Computed values

crystal	space group	system	method	remark	²⁷Al Fermi contact coupling A_iso [MHz]	²⁷Al anisotropic hyperfine constant b (A∥ = a + 2b) [MHz]
AlN	-	Be substitutional on Al paired with a Ti substitutional on Al, charge -1, spin 1/2, about Cs symmetry, nucleus: Al with 4 N at 1.85 to 1.92 Å, 3.07 Å from the atom with the most spin, mean of 2 alike	PBEsol on HSE06 geometries	the isotropic part lacks core polarization	4.62	1.01
alpha-Al₂O₃	R3̄c, #167	Bi substitutional on Al, charge +1, spin 1/2, about C3 symmetry, nucleus: Al with 6 O at 1.80 to 1.98 Å, 2.96 Å from the atom with the most spin, mean of 3 alike	HSE06	the isotropic part lacks core polarization	-4.53	0.31